Computed values

- Cs interstitial in a-SiO₂, charge q = +1, EF − E_VBM = Eg/2, mean of the per-cell minimum-energy sites: HSE06 on r2SCAN geometries (remark: not checked against measurements; a learned potential made the glass) dissolution energy with respect to a free Cs atom -3.35 eV